First-principles data

compound; symmetry; functional; shear modulus [GPa]; modulus of elasticity [GPa]; Poisson coefficient; mass density [g/cm^3]; bulk modulus −V(∂P/∂V) [GPa]; AU
MgFeF4; Cmmm; r2SCAN+U; 38.9; 104; 0.34; 3.73; 108; 2.1
VCoRuZn; F-43m; r²SCAN; 96.3; 250; 0.30; 9.25; 209; 0.27
Au4MgY2La; R-3m; r²SCAN; 20.2; 55.4; 0.37; 10.1; 69.1; 1.1
In3YLa2Te6; C2/m; r2SCAN+rVV10; 19.0; 47.4; 0.25; 5.77; 31.4; 1.8